Calculated properties

When a surface O atom (bonded to H and 2 Al, and to Al of the adsorbate; 0.1 Å above the adsorbate-free surface's top heavy atom) beside the adsorbed product of the step (O)2AlCl* + H2O → (O)2Al(OH)* + HCl (earlier: AlCl3 monomer binds at O-H and loses Cl as HCl, then the grafted group loses Cl as HCl to another O-H) on hydroxylated α-Al2O3(0001), with 15.3 bridging OH per nm² (coverage 0.73 per nm²) is calculated with HSE06 ΔSCF on r²SCAN+rVV10 geometries (remark: its lab check passed, but had no case like this; the product may have lower forms), the core-level O 1s binding energy (from the vacuum level of the adsorbate-free surface, calibrated to one measured line) is 536.99 eV and the core-level O 1s binding-energy shift (relative to the substrate's own line) is 2.83 eV.
When migration of the Mn<sub>W</sub>–V<sub>W</sub> pair in tungsten (path: the lowest for long-range travel) is calculated with DFT-PBEsol (remark: this method missed its lab check), the lowest principal value of the saddle's elastic dipole less the ground state's orientation average (positive if it expands the crystal) is -6.8 eV, the middle principal value of the saddle's elastic dipole less the ground state's orientation average (positive if it expands the crystal) is 2.0 eV and the highest principal value of the saddle's elastic dipole less the ground state's orientation average (positive if it expands the crystal) is 2.7 eV.
We ran r²SCAN+rVV10 on a shorted capacitor of wurtzite Ga0.67Sc0.33N (0001) between Al-ended RuAl(001) electrodes (8 cation planes thick, ordered alloy with zigzag chains of the rarer cation, CsCl-type RuAl strained to fit the film, abrupt single-domain model, planes counted from the interface that the polarization points away from) (remark: not checked against measurements) and found that its density of states at the Fermi level in cation plane 1 is 0.020 per eV per cation, its density of states at the Fermi level in cation plane 2 is 0.0022 per eV per cation, its density of states at the Fermi level in cation plane 3 is 0.00029 per eV per cation, its density of states at the Fermi level in cation plane 4 is 0.00011 per eV per cation, its density of states at the Fermi level in cation plane 5 is 0.00052 per eV per cation and its density of states at the Fermi level in cation plane 6 is 0.0026 per eV per cation.
When the reaction C-H* + ZnEt2 → C-ZnEt* + C2H6 (ligand exchange on a hydrogen-ended surface) on hydrogen-terminated diamond(111), with every top C atom carrying one hydrogen atom (surface cell area 0.88 nm²) is calculated with RPBE//r²SCAN+rVV10 (remark: not checked against measurements), the activation barrier (from the adsorbed state) is 3.11 eV, the transition-state energy (relative to the separated reactants) is 3.40 eV, the reverse barrier (from the adsorbed products) is 2.97 eV and the overall barrier (largest rise from any state to a later one, desorption included) is 3.40 eV.
When the recoil ejection of HfF from the surface of hydroxylated monoclinic HfO2(001), with 7.6 bridging OH per nm², then modified (OH replaced by F: 0.9 per nm²) (kick along the outward normal to the group HfF as a whole with ligands that it shared with its neighbours, which has 5 Hf-O and 1 F-Hf bonds to the surface and whose Hf lies 1.75 Å below the highest atom, 1.06 nm² cell at 0 K) is calculated with r²SCAN molecular dynamics (remark: not checked against measurements), the outward kinetic energy left to the HfFO(OH) once it has escaped (estimated after a recoil of 18.57 eV) is 3.00 eV, the outward kinetic energy left to the HfFO(OH) once it has escaped (estimated after a recoil of 19.79 eV) is 4.57 eV, the outward kinetic energy left to the HfFO(OH) once it has escaped (estimated after a recoil of 22.49 eV) is 7.58 eV and the outward kinetic energy left to the HfFO(OH) once it has escaped (estimated after a recoil of 29.04 eV) is 13.66 eV.
We ran RPBE//r²SCAN+rVV10 on the reaction O-GaEt2* + H2O2 → O-GaEt(OEt)* + H2O (oxidant's insertion; following O-H* + GaEt3 → O-GaEt2* + C2H6; the grafted Ga is bonded to one O and one OH of the surface) on hydroxyl-terminated β-Ga<sub>2</sub>O<sub>3</sub>(010), 5.8 terminal OH and 5.8 bridging OH per nm² (surface cell area 1.37 nm²) (remark: not checked against measurements) and found that its adsorption energy before reaction (negative if bound) is -0.18 eV, its reaction energy (from the separated reactants to the separated products) is -3.72 eV, its reaction energy (from the separated reactants to the separated products, at the best site found) is -3.74 eV, its reaction energy (from the separated reactants to the adsorbed products, before desorption) is -3.94 eV and its desorption energy of the gaseous product is 0.23 eV.
We ran transition-state theory on HSE06-D3(BJ)//r²SCAN+rVV10 on the reaction O-H* + SnMe(NMe2)3 → O-Sn(NMe2)3* + CH4 (first ligand exchange) on hydroxylated α-cristobalite SiO<sub>2</sub>(101) (single silanols, 4.9 OH/nm²) (1.63 nm² surface cell) (remark: r2SCAN+rVV10 missed its lab check on barriers; a barrierless path may exist) and found that its log10 of the rate constant of crossing the barrier in s⁻¹ (from the adsorbed state, 100 °C) is -7.4, its log10 of the rate constant of crossing the barrier in s⁻¹ (from the adsorbed state, 200 °C) is -3.1, its log10 of the rate constant of crossing the barrier in s⁻¹ (from the adsorbed state, 300 °C) is -0.3 and its log10 of the rate constant of crossing the barrier in s⁻¹ (from the adsorbed state, 400 °C) is 1.6.
When a •O=Hf2 center near the interface of a-HfO<sub>2</sub> with single-layer WSe<sub>2</sub> (1.2 Å into the amorphous HfO2 from interface 2, total charge 0, reaction: O-H + H′2 → O-H′ + HH′) is calculated with HISS (remark: one path at one site in one model; an end point may not be fully relaxed; more than one step, with one saddle converged; the path dips below its start; not checked against measurements), the forward barrier is 1.19 eV.
We ran HSE06+D3(BJ)//r²SCAN+rVV10 on a single Zn adatom on 1L-MoTe<sub>2</sub> (remark: the same calculation in r2SCAN+rVV10 missed its lab check on metal adatoms) and found that its adsorption energy from the free atom (negative if bound) is -0.475 eV.
We ran DFT-r2SCAN on the polar Pca2₁ phase of ZrO<sub>2</sub> with 6.25 cat.% Sc and 3.12 cat.% W (cell and ions relaxed to zero stress, single Zr<sub>29</sub>Sc<sub>2</sub>WO<sub>64</sub> SQS cell, single-domain state, 1 along the long axis, 3 along P measured from the fluorite phase) (remark: not checked against measurements) and found that its piezoelectric constant e33 is -1.71 C/m², its piezoelectric constant e31 is -2.51 C/m², its piezoelectric constant e32 is -2.09 C/m², its piezoelectric constant e15 is -0.38 C/m² and its piezoelectric constant e24 is 0.69 C/m².
When initially bare rutile SnO2(110), after adsorbing 0.8 HBr per nm² (1.29 nm² cell) is calculated with r²SCAN+rVV10 (remark: from a provisional projection; sensitive to the slab's thickness), the mean ICOHP of the intact back bonds to Sn before the modification (surface O bonded to 1 H of the added atoms) is -6.07 eV and the mean ICOHP of the intact back bonds to Sn after the modification (surface O bonded to 1 H of the added atoms) is -4.14 eV.
We ran r²SCAN+rVV10//rev-vdW-DF2 on the reaction Ir(hfac)(CO)2(g) + 10 H2O(g) → Ir(s) + 7 CO2(g) + 15/2 H2(g) + 6 HF(g) (hfac: hexafluoroacetylacetonate) (remark: this method missed its lab check, putting depositions too far uphill) and found that its electronic reaction energy is 0.75 eV, its reaction free energy with each gas at 1 bar (200 °C) is -6.39 eV, its reaction free energy with each gas at 1 bar (300 °C) is -7.54 eV and its reaction free energy with each gas at 1 bar (400 °C) is -8.73 eV.
We ran RPBE on r²SCAN geometries on vanadium diffusing interstitially in cobalt disilicide (Fm-3m) (remark: not checked against measurements) and found that its migration barrier (in all three dimensions) is 3.07 eV and its solution energy at the highest saddle (against bulk V) is 2.26 eV.
We ran r²SCAN ΔSCF on HSE06 geometries on an O atom (bonded to 2 Ge at 1.72 to 1.73 Å with an angle of 158°; 3.6 Å from the defect's centre; 2.9 Å into the amorphous GeO2 from the interface) at a Ge dangling bond (backed by two Ge and one O) with added F (charge 0; 0.1 Å into the Ge from the interface) in a stack of GeO<sub>2</sub> layer on the (001) surface of germanium (remark: atoms' shifts narrowly missed their lab check; one small model of the interface) and found that its core-level O 1s binding-energy shift (relative to the same atom without the defect) is -0.13 eV.
When interstitial P in Al4Sb3As (P-43m) (an ordered alloy) is calculated with r²SCAN+rVV10 with HSE06 band edges (remark: a lower state may be missing), the zero phonon line (electron capture at charge +1) is 0.77 eV and the relaxation energy (electron capture at charge +1) is 0.79 eV.
We ran r²SCAN on r²SCAN+rVV10 geometries on the reaction Si-Si + CH3OH → Si-OCH3 + H-Si of one molecule with one Si-Si bond in amorphous H<sub>12</sub>Si<sub>108</sub> (a-Si:H, 10 at.% H) (at a 2.38 Å bond chosen as representative, where the Si under attack is bound to 4 Si and the departing Si to 4 Si, the latter's back bonds at 96°, 110° and 131° to the bond) (remark: barely checked against measurements; a learned potential made the glass; other bonds change too; probably about 0.2 eV too low, to judge by coupled cluster on molecules; the highest of 2 saddles) and found that its activation barrier (from the molecule's lowest state beside the bond) is 3.01 eV.
We ran optB88-vdW//rev-vdW-DF2 on Al(CH3CH(CH2)CH3)F adsorbed on Al-terminated Ni2Al3(10-11) (remark: the same calculation in rev-vdW-DF2 missed its lab check) and found that its formation energy (against Al(s), CH4(g), HF(g) and H2(g)) is -0.37 eV.
We ran LAK on r²SCAN geometries on an O atom (bonded to 2 In, 1 Ga and 1 Zn; to 1 In, 1 Ga and 1 Zn without the defect; 2.57 Å from the defect) at interstitial H (charge -1; as H on metal; nearest metals In at 2.0 Å, In at 2.0 Å, Zn at 2.6 Å, Zn at 3.0 Å and Ga at 3.2 Å) in amorphous multicomponent oxide with In, Ga and Zn cations in a mole ratio of 5:1:3 (remark: such values missed their lab check; a learned potential made the glass; usually not the lowest form at this charge; the sign means little, as η is near 1) and found that its quadrupole coupling C_Q of ¹⁷O is -2.85 MHz.
We ran binary-encounter-Bethe (BEB) theory on G0W0 levels//ωB97X-D3(BJ) on gaseous GeF2Cl (name: chlorodifluorogermyl radical) (remark: not checked against measurements) and found that its electron-impact ionization rate coefficient (Maxwellian electrons, kT = 2 eV) is 8e-17 m³/s, its electron-impact ionization rate coefficient (Maxwellian electrons, kT = 3 eV) is 8.9e-16 m³/s, its electron-impact ionization rate coefficient (Maxwellian electrons, kT = 5 eV) is 7.5e-15 m³/s and its electron-impact ionization rate coefficient (Maxwellian electrons, kT = 10 eV) is 4.7e-14 m³/s.
We ran HSE06 ΔSCF on r²SCAN+rVV10 geometries on an N atom (bonded to 2 C and Zr; one of 3 alike) of intact adsorbed Zr(NMe2)4 on Si(100)-(2×1), with one F on each dimer atom (coverage 0.85 per nm²) (remark: not checked against measurements; at best metastable, as a reacted form is lower) and found that its core-level N 1s binding-energy shift (relative to N bonded to 2 C and Zr in gaseous Zr(NMe2)4) is 0.75 eV.
When an O vacancy with added NH near the interface of amorphous HfO2 on amorphous In2O3 (5.4 Å into the amorphous HfO2 from interface 1) is calculated with DFT-HSE06 (remark: one site in one model; a nearby site is lower; a lower state of another sort isn't counted; a lower structure may be missing; the passivant doesn't stay bonded at the defect; includes a wider rearrangement of the stack; an unsure charge correction; its depth differs with its charge; not checked against measurements), the binding energy (positive if bound) relative to a free NH radical (Fermi level at the VBM of amorphous In2O3) is 8.88 eV and the binding energy (positive if bound) relative to a free NH radical (Fermi level at mid-gap of amorphous In2O3) is 4.80 eV.
We ran r²SCAN+rVV10 on the band of the Si-O stretch of O bonded to Ga and Si (mixed with the Ga-O stretch of O bonded to Ga and Si; one mode per cell) at the reacting site before the step O-SiH3* + H2O → O-SiH2(OH)* + H2 (earlier: SiH3(NiPr2) binds at O-H and loses NiPr2 as HNiPr2) on amorphous InGaZnO<sub>4</sub> surface carrying 6.9 × 10¹⁴ OH/cm² (1.2 nm² supercell) (remark: not checked against measurements; one small patch, and a learned potential made the glass) and found that its infrared intensity (per cell, field normal to the surface) is 32 km/mol.
When a Ga atom (neighbours O at 1.81, 1.82, 1.85 and 1.88 Å; nearest metal Ga at 2.93 Å) in amorphous multicomponent oxide with In, Ga and Zn cations in a mole ratio of 3:2:1 (defect-free, melt-quenched sample 4) is calculated with r²SCAN ΔSCF (remark: not checked against measurements; a learned potential made the glass), the core-level Ga 2p binding-energy shift (relative to its element's mean in the defect-free film) is -0.04 eV.
We ran ωB97M-V/C-PCM//B3LYP-D4 on breaking of the silicon-oxygen (Si-O) bond of Si(CF<sub>3</sub>)(OH)<sub>2</sub>-OSiH<sub>3</sub>, a cluster model of a low-k film or a silane monolayer, by the F⁻ anion in water (3 additional explicit water molecules, 1 M etchant, associative mechanism) (remark: this method missed its lab check; the change with temperature is unreliable) and found that its log10 of the Eyring rate per bond in s⁻¹ (80 °C, 1 mol/L of etchant) is 2.0.